Computed values

Within transition-state theory on rev-vdW-DF2//r²SCAN+rVV10, the reaction O-H* + MoO2Cl2 → O-MoO2Cl* + HCl at a full inhibitor layer of 2,2,6,6-tetramethyl-3,5-heptanedione (enol) (bound by Hthd + OH* → C11H19O2* + H2O; 1.8 per nm²), less one molecule per cell, on a-Al2O3 slab with 7.2 surface OH per nm² (1.11 nm² supercell, gas pressure 10 Pa) (remark: not checked against measurements; one patch of a glass that a learned potential made; the slab has a lower form; with estimated vibrations) is found to have an Arrhenius activation energy of the reaction from the adsorbed state at 400 °C of 0.66 eV, a log10 of the rate constant from the adsorbed state in s⁻¹ at 400 °C of 8.2, a log10 of the reverse rate constant in s⁻¹ at 400 °C of 10.2, an Arrhenius activation energy for desorption of the gaseous product at 400 °C of 0.35 eV, a log10 of the rate coefficient for desorption of the gaseous product in s⁻¹ at 400 °C of 12.8 and a log10 of the reactive sticking probability at 400 °C of 0.0.

Within RPBE//r²SCAN+rVV10, the ligand transfer F* + GeCl4 → Cl* + GeFCl3, which hands Cl to a top Zr atom (originally bonded to 6 F) on ZrF4(100) in the β phase (surface area of 1.54 nm² per cell) (remark: not checked against measurements) is found to have a binding energy of the reactant on the surface before reaction (negative if bound) of 0.65 eV, a net reaction energy including product desorption, relative to the separated reactants of 0.48 eV, an energy of the adsorbed products relative to the separated reactants, before desorption of 1.17 eV and a reaction energy of the product desorption step of -0.69 eV.

Within ωB97M-V//ωB97X-D3(BJ), the gas-phase dissociation HfF4(thf)⁺ (in loosely held pieces) → HfF4 + THF⁺ (thf: tetrahydrofuran) (remark: not checked against measurements) is found to have a dissociation energy at 0 K of 0.26 eV.

Within scalar-relativistic r²SCAN, a two-atom system of uncharged Ti and W in free space (lowest state found, E(AB) − E(A) − E(B)) (remark: not checked against measurements) is found to have a pair interaction energy at an interatomic distance of 0.7 Å of 639.9 eV, a pair interaction energy at an interatomic distance of 0.8 Å of 365.5 eV and a pair interaction energy at an interatomic distance of 0.9 Å of 212.0 eV.

a free-standing (010) slab of polar orthorhombic (Pca21) Hf0.5Zr0.5O2 with 4 cation layers (P along c, Hf and Zr ordered on alternate planes, F substituted for 2 O per 27 Å² on each face, 2 F per O removed) was studied in one-shot HSE06 on r²SCAN+rVV10 orbitals and geometries (remark: this method missed its lab check; it may have no barrier to the lower form; only metastable; the k-mesh can miss a band edge), where its ionization energy from the bulk VBM at the surface with the higher vacuum level equals 10.72 eV and its IP (bulk VBM, lower-vacuum-level side) equals 8.62 eV.

Within r²SCAN+rVV10, the reaction O-H* + HfCp2Cl2 → O-Hf(C5H5)2Cl* + HCl (HfCp2Cl2 = dichlorobis(cyclopentadienyl)hafnium) at a full inhibitor layer of acetic acid (bound by AcOH + OH* → C2H3O2* + H2O; 6.7 per nm²), less one molecule per cell, on a-HfO2 slab with 6.7 surface OH per nm² (A = 1.19 nm² per cell) (remark: a surface atom is drawn up, over an unknown barrier; an unconfirmed saddle; one patch of a glass that a learned potential made) is found to have a q_Bader of the reacting O atom at the transition state of -1.29 e, a q_Bader of the reacting H atom at the transition state of 0.34 e, a q_Bader of the reacting Hf atom at the transition state of 2.33 e and a q_Bader of the reacting Cl atom at the transition state of -0.35 e.

gas-phase negative ion formation via e⁻ + CuBr2 → CuBr⁻ + Br was studied in ωB97M-V//ωB97X-D3(BJ) (remark: not checked against measurements; the double hybrid and the other functionals disagree), where its 0 K thermochemical threshold energy equals 0.66 eV.

an extra Cu atom in amorphous Al2SiO5 (charge -1, Fermi level at mid-gap, mean over cells' lowest sites) was studied in PBEsol on r²SCAN geometries (remark: not checked against measurements; a learned potential made the glass), where its solution energy relative to bulk Cu equals 3.39 eV and its formation energy with μ_Cu set to the energy of an isolated Cu atom equals -0.69 eV.